Calculated properties

When an In atom (neighbours O at 2.06, 2.07, 2.12, 2.22, 2.37 and 2.42 Å; nearest metal Zn at 2.96 Å; 4.57 Å from the defect) at an O vacancy (charge +1; the missing O was bonded to 3 In and 1 Ga; nearest metals In at 1.7 Å, Ga at 2.0 Å, In at 2.5 Å, In at 2.5 Å and Zn at 3.3 Å) in a-InGaZnO₄ at a low density of 5.53 g/cm³ is calculated with LAK on r2SCAN geometries (remark: a learned potential made the glass; this form is never the stable one in HSE06), the N_s↑ − N_s↓ in the atom's PAW sphere is 0.002 electrons, the atomic p spin population (PAW sphere) is 0.001 electrons and the d contribution to the atomic spin moment inside the PAW sphere is 0.000 electrons.